Calculated properties

weberite-type Gd₃NbO₇ [C222₁] was studied in DFT-r2SCAN, where its rms atomic displacement of gadolinium per Cartesian direction at 0 K equals 0.032 Å, its rms atomic displacement of niobium per Cartesian direction at 0 K equals 0.032 Å and its rms atomic displacement of oxygen per Cartesian direction at 0 K equals 0.058 Å.

Within r2SCAN+rVV10, BaSrZnP₂ [Cmc2₁] is found to have an rms atomic displacement of barium per Cartesian direction at 0 K of 0.041 Å, an rms atomic displacement of strontium per Cartesian direction at 0 K of 0.042 Å, an rms atomic displacement of zinc per Cartesian direction at 0 K of 0.050 Å and an rms atomic displacement of phosphorus per Cartesian direction at 0 K of 0.052 Å.

Within r2SCAN+U, BaV₃O₈ [P2₁/m] is found to have an rms atomic displacement of barium per Cartesian direction at 0 K of 0.043 Å, an rms atomic displacement of vanadium per Cartesian direction at 0 K of 0.039 Å and an rms atomic displacement of oxygen per Cartesian direction at 0 K of 0.066 Å.

CaAg [Cmcm] was studied in DFT-r2SCAN, where its rms atomic displacement of calcium per Cartesian direction at 0 K equals 0.058 Å and its rms atomic displacement of silver per Cartesian direction at 0 K equals 0.047 Å.

Within DFT-r2SCAN, HoPS [Pnma] is found to have an rms atomic displacement of holmium per Cartesian direction at 0 K of 0.032 Å, an rms atomic displacement of phosphorus per Cartesian direction at 0 K of 0.049 Å and an rms atomic displacement of sulfur per Cartesian direction at 0 K of 0.047 Å.

KNaPrNbO₅ [P4/nmm] was studied in DFT-r2SCAN, where its rms atomic displacement of potassium per Cartesian direction at 0 K equals 0.070 Å, its rms atomic displacement of sodium per Cartesian direction at 0 K equals 0.059 Å, its rms atomic displacement of praseodymium per Cartesian direction at 0 K equals 0.033 Å, its rms atomic displacement of niobium per Cartesian direction at 0 K equals 0.033 Å and its rms atomic displacement of oxygen per Cartesian direction at 0 K equals 0.060 Å.

Tl₂HfSe₃ [P2₁/m] was studied in r2SCAN+rVV10, where its rms atomic displacement of thallium per Cartesian direction at 0 K equals 0.046 Å, its rms atomic displacement of hafnium per Cartesian direction at 0 K equals 0.035 Å and its rms atomic displacement of selenium per Cartesian direction at 0 K equals 0.044 Å.

Within DFT-r2SCAN, NdS₂ [P2₁/c] is found to have an rms atomic displacement of neodymium per Cartesian direction at 0 K of 0.035 Å and an rms atomic displacement of sulfur per Cartesian direction at 0 K of 0.051 Å.

Within DFT-r2SCAN, SrGa₂B₂O₇ [Cmcm] is found to have an rms atomic displacement of strontium per Cartesian direction at 0 K of 0.042 Å, an rms atomic displacement of gallium per Cartesian direction at 0 K of 0.038 Å, an rms atomic displacement of boron per Cartesian direction at 0 K of 0.055 Å and an rms atomic displacement of oxygen per Cartesian direction at 0 K of 0.059 Å.

Within r2SCAN+rVV10, InSiS3 [P-31m] is found to have an rms atomic displacement of indium per Cartesian direction at 0 K of 0.042 Å, an rms atomic displacement of silicon per Cartesian direction at 0 K of 0.048 Å and an rms atomic displacement of sulfur per Cartesian direction at 0 K of 0.052 Å.

Within DFT-r2SCAN, IrSiTe [P2₁/c] is found to have an rms atomic displacement of iridium per Cartesian direction at 0 K of 0.026 Å, an rms atomic displacement of silicon per Cartesian direction at 0 K of 0.044 Å and an rms atomic displacement of tellurium per Cartesian direction at 0 K of 0.031 Å.

Within DFT-r2SCAN, A15 Mo3Al [Pm-3n] is found to have an rms atomic displacement of molybdenum per Cartesian direction at 0 K of 0.031 Å and an rms atomic displacement of aluminum per Cartesian direction at 0 K of 0.046 Å.

Within r2SCAN+U, ScWF₆ [R3̄] is found to have an rms atomic displacement of scandium per Cartesian direction at 0 K of 0.042 Å, an rms atomic displacement of tungsten per Cartesian direction at 0 K of 0.031 Å and an rms atomic displacement of fluorine per Cartesian direction at 0 K of 0.068 Å.

Within DFT-r2SCAN, La₂(SeO₃)₃ [Pnma] is found to have an rms atomic displacement of lanthanum per Cartesian direction at 0 K of 0.035 Å, an rms atomic displacement of selenium per Cartesian direction at 0 K of 0.040 Å and an rms atomic displacement of oxygen per Cartesian direction at 0 K of 0.065 Å.

Within DFT-r2SCAN, EuTl₂ [P6₃/mmc] is found to have an rms atomic displacement of europium per Cartesian direction at 0 K of 0.043 Å and an rms atomic displacement of thallium per Cartesian direction at 0 K of 0.040 Å.

AlWO₄ [P2₁/c] was studied in r2SCAN+U, where its rms atomic displacement of aluminum per Cartesian direction at 0 K equals 0.043 Å, its rms atomic displacement of tungsten per Cartesian direction at 0 K equals 0.025 Å and its rms atomic displacement of oxygen per Cartesian direction at 0 K equals 0.051 Å.